RP-phase Sr₄Ti₃O₁₀ with 1 Ca_Sr per 2 f.u., σ = 0, P1, ideal-RP-cell axes, a ≤ b
functional: PBEsol
remark: the same calculation in PBEsol on the r2SCAN+rVV10 structure missed its lab check
high-frequency dielectric constant along a: 5.72
relative permittivity at optical frequencies for E ∥ b: 5.72
ε^∞_cc: 5.50